Calculated properties

compound; space group; method; density of states N(E) averaged over approximately EF ± 0.2 eV [states/eV per atom]
ScPt5; P6/mmm; DFT-r2SCAN; 0.732